| Crystal | Space group | Case | Theory | out-of-plane strain ε$_⊥$ for the (0001) orientation [%] |
|---|---|---|---|---|
| Ag6TeSe5 | P3m1 | -3% biaxial strain in the (0001) plane | DFT-PBE | 2.206 |
| Rb$_6$AuCuO$_2$ | P-6m2, hexagonal | biaxially strained by +2.4% in the (0001) plane | DFT-PBEsol | -0.211 |
| RuCo$_2$Ni$_2$Si$_{10}$ | R-3m, rhombohedral | biaxially strained by -1% in the (0001) plane | DFT-PBE | 0.597 |
| WNbS2Se2 | P3m1 | +3% biaxial strain in the (0001) plane | PBE+D3(BJ) | -0.867 |
| Ge7Si | P3m1 | +1% biaxial strain in the (0001) plane | DFT-PBE | -0.329 |
| Ga$_6$Al$_2$P$_7$As | P3m1, trigonal | biaxially strained by +1.5% in the (0001) plane | DFT-r2SCAN | -0.534 |
| AlCu$_2$InO$_4$ | P-3m1, trigonal | biaxially strained by -1.6% in the (0001) plane | DFT-PBEsol | 0.794 |
| ScMn$_2$Sb$_2$ | P-3m1, trigonal | biaxially strained by -1.2% in the (0001) plane | DFT-PBEsol | 1.493 |